Computed values

| crystal | space group | system | theory | remark | calculated energy gap [eV] |
|---|---|---|---|---|---|
| NbVSe4 | No. 6 | on the lattice of NbMoSe4 | vdW-DF | - | 0.00 |
| PtCu4Ni2 | No. 2 | - | HSE | - | 0.00 |
| Sn2Pb7Si | No. 8 | at 2 GPa | r²SCAN | - | 0.00 |
| α-SrSiO3 | C2/c | -0.5% biaxial strain in the (010) plane | PBE0 | - | 7.17 |
| Cs2PbTe2 | Ibam | +2.4% biaxial strain in the (001) plane, other dimensions held | GGA-PBEsol | - | 1.59 |
| Ba2Y2Sn2O | I4/mmm | on the lattice of Ba2Y2Ge2O | r2SCAN0 | - | 0.35 |
| Pb2Hg2STe3 | No. 156 | - | TPSSh | doubtful | 0.36 |
| Sc4SbTe2Se | No. 139 | - | r²SCAN | - | 0.00 |